Computed values

AgGaS2 [P3m1] by PET-MAD-S 1.6 (machine-learned potential) → energy of formation -0.51 eV/atom; vs experiment: AgGaS2 (I-42d): formation enthalpy = -302.8 kJ/mol, or -0.7846 eV/atom (298 K, EMF)